DFT results

We ran r2SCAN on VRe₅B₃ (space group C222) and found that its bulk elastic modulus is 380 GPa. We ran r2SCAN on Mn₂FeCrO₆ (space group R3) and found that its crystal density is 5.35 g/cc and its cohesive energy (E_coh) is 5.20 eV atom⁻¹. We ran r2SCAN on Co2Cr3MoS8 (space group R-3m) and found that its net spin moment is 0.43 μB per atom. When Re₆MnFe (space group Cmcm) is calculated with PBEsol, the V/N is 13.6 Å³/atom. When Sr2MnBi2 (space group P-6m2) is calculated with r2SCAN with spin-orbit coupling, self-consistent, the self-consistent r2SCAN magnetocrystalline anisotropy constant K is 0.54 MJ/m³ and the MAE per magnetic atom (r2SCAN, self-consistent) is 0.586 meV. When Cs3AgCl4 (space group P-4m2) is calculated with r2SCAN+rVV10, the net spin moment is 0.00 μB per atom. When C₅H₃NI₂ (space group Fmm2) is calculated with r2SCAN+D4, the crystal density is 3.07 g/cc and the energy relative to competing phases is 355 meV per atom. When MgWTeO₆ (space group P2₁2₁2) is calculated with PBE, the V/N is 14.1 Å³/atom. When LuCo₂B₂ (space group I4/mmm) is calculated with r2SCAN, the bulk elastic modulus is 153 GPa. When α-PbO is calculated with DD-RSH-CAM with spin-orbit coupling, the calculated excess of the smallest direct bandgap over the fundamental bandgap at the DD-RSH-CAM level is 1.60 eV. When U3Sb2N3 (space group P4/nmm) is calculated with r2SCAN, the V/N is 19.7 Å³/atom. We ran HSE06 on LiNdS₂ (space group Pm) (remark: 4f levels left out) and found that its calculated Eg is 0.83 eV.